Computed values

## ZnInGaO₄ in R3m, rhombohedral, Mn substitutional on Zn (Mn_{Zn}), ordered approximant, q = +3 defect with 2 unpaired e⁻
GGA-PBEsol results
remark: its small supercell probably lowers the symmetry
smallest eigenvalue of the on-site force-constant matrix of Mn: 23.5 eV/Å²
intermediate principal on-site spring constant k_mid of manganese: 41.5 eV/Å²
on-site force constant of Mn along the stiffest direction: 41.8 eV/Å²

## bixbyite In2O3 in Ia-3, Mn on In's site, C2-symmetric In site, charge +1, 3 unpaired electrons
r²SCAN results
smallest eigenvalue of the on-site force-constant matrix of Mn: 19.3 eV/Å²
intermediate principal on-site spring constant k_mid of manganese: 20.7 eV/Å²
on-site force constant of Mn along the stiffest direction: 22.0 eV/Å²